Calculated properties

Calculations on thermal-mode ALD of CoSi$_2$, step 1 Co(CH$_2$CHCH$_2$)(CO)$_3$, step 2 Si$_2$H$_6$, on the Si-terminated CoSi$_2$(111) growth surface (doses: 10 Pa for 2 s then 100 Pa for 10 s, with 5 s purges) with a mean-field microkinetic model on r2SCAN+rVV10//rev-vdW-DF2 (worse than guessing on published processes) (remark: this model missed its lab check; growth from the precursor alone may be false; the model has no sink for the precursor's carbon, so any that stays limits growth; unlimited, CVD-like growth from an endless supply of gas, with solid C favoured) yield a net growth per cycle of cobalt at a deposition temperature of 300 °C of 2.7 atoms/nm², a net growth per cycle of silicon at a deposition temperature of 300 °C of 5.4 atoms/nm², a net growth per cycle of cobalt at a deposition temperature of 400 °C of 8.7 atoms/nm² and a net growth per cycle of silicon at a deposition temperature of 400 °C of 17 atoms/nm².
Calculations on Co grown on Co(0001) by thermal ALD from Co(EtCp)2 and CH$_3$CH$_2$OH (doses: 10 Pa for 2 s then 100 Pa for 10 s, with 5 s purges) with a mean-field microkinetic model on RPBE//rev-vdW-DF2 (worse than guessing on published processes) (remark: this model missed its lab check; the model has no sink for the precursor's carbon, so any that stays limits growth; saturation is unsure, as dense layers rebuild the surface; no growth of Co; that may be false, as this functional puts deposition too far uphill) yield a net growth per cycle of cobalt at a deposition temperature of 100 °C of 0.00 atoms/nm², a net growth per cycle of cobalt at a deposition temperature of 200 °C of 0.00 atoms/nm², a net growth per cycle of cobalt at a deposition temperature of 300 °C of 0.00 atoms/nm² and a net growth per cycle of cobalt at a deposition temperature of 400 °C of 0.00 atoms/nm².